DFT results

crystal; symmetry; case; functional; remark; surface formation energy [J m⁻²]
Y2I2Cl(40-3) surface; C2/m, #12; -; r2SCAN+rVV10; perhaps lowered by a distortion; 0.2
(CO2)(TeF6); R-3, #148; (0001) slab; r2SCAN+rVV10; -; 0.1
FeSi-type RuSi; P213; (201) surface; r²SCAN; -; 2.5
Cu11Au7Si2(100) surface; P1, #1; -; r²SCAN; -; 1.3
Cd5Se4S; P3m1; (11-20) surface; r2SCAN+rVV10; -; 0.5
Ti3W3Be4Si2(111) surface; Amm2, #38; -; r²SCAN; -; 3.1
ZrWMo; Imma; (001) surface; r²SCAN; -; 3.1
Li2BaSrP2(111) surface; Pnnm, #58; -; r²SCAN; -; 0.7
Sc8Zr7N6(0001) surface; R-3m, #166; -; r²SCAN; -; 1.7
CuBeGaSe3(001) surface; P21, #4; -; r2SCAN+rVV10; -; 0.5
Ga3Te2S(011) surface; Cm, #8; -; r2SCAN+rVV10; -; 0.5
ZnUO4(001) surface; Pbcn, #60; -; r²SCAN; -; 0.8